Sc3MgS [#63] by DFT-PBEsol (remark: doubtful: it includes the strain energy of another functional's geometry) → formation energy -0.82 eV per atom
Li2CuAsS4 [I-42m] by MACE-MPA-0 (machine-learned potential) (remark: without LO-TO splitting) → highest zone-center phonon frequency 358 cm⁻¹
Sc2KRbP2O [#107] by SevenNet-l3i5 (machine-learned potential) (remark: without LO-TO splitting) → highest zone-center phonon frequency 357 cm⁻¹
In2CaSb [#123], 3 GPa by AM05 → density of states within about 0.2 eV of the Fermi level 0.435 states/eV per atom
C4H6O2 [#14] by r2SCAN+D3(BJ)-ATM → volume 9.0 Å³ per atom
KLa5S8 [#82] by DFT-HSE06 → theoretical band gap 2.84 eV
Zr2PtS6 [P-31m] by HSE06+D3 → volume 22.2 Å³ per atom
MoNb5 [#123], +1.8% shear, axes [001] and [110] by DFT-PBEsol → theoretical band gap 0.00 eV
Hf3NbCN3 [Amm2], -0.5% biaxial strain in the (001) plane by DFT-PBEsol → density of states within about 0.2 eV of the Fermi level 0.295 states/eV per atom, energy relative to the unstrained cell 1.296 meV/atom, mean in-plane stress, positive in tension -3.590 GPa
H4NiNBr3 [#173] by PET-OMat-S (machine-learned potential) → elastic constant C11 15.90 GPa, elastic constant C12 6.52 GPa, elastic constant C13 38.18 GPa, elastic constant C33 -90.07 GPa, elastic constant C44 -30.01 GPa
C3H12GaN [R3m], at 8 GPa by vdW-DF3-opt1 → lowest optical phonon at the zone centre (negative if imaginary) -273.2 cm⁻¹
HfLi2K2S4 [#12], same cell size and shape as K2Li2HfSe4 by HISS → elastic Debye temperature 246.2 K